GGA-PBEsol predicts that orthorhombic CuTa (Pnma, #62) has a Debye temperature from elastic constants of 255.2 K.
GFN1-xTB (tight binding) gives TiSi5C6 (R3) a Debye temperature from elastic constants of 826.2 K.